Simulation summary

Formula, Space group, Case, Theory, Heat of formation [eV atom⁻¹]
PmMg9Cd6Bi11, R3m, -, r2SCAN, -0.2
CsAlI4, I41/a, -, HSEsol, -1.1
Sc2FeZn, P4/mmm, -, r2SCAN, -0.2
tetragonal NaCrTe, P4/nmm, -, r2SCAN+rVV10, -0.6
Eu2TeBr2, P-3m1, -, r2SCAN+rVV10, -2.1
orthorhombic LaTaN3, Pmmm, -, r2SCAN, -1.2
TiMo2N2, P-3m1, no spin, r2SCAN, -1.0
rhombohedral Nb2Ni2Be15, R-3m, -, r2SCAN, -0.3